TaNb2C3 (Immm) (at 3 GPa) was studied in SCAN, where its density of electronic states g(E) within roughly 0.2 eV on either side of the Fermi level equals 0.317 states/eV per atom.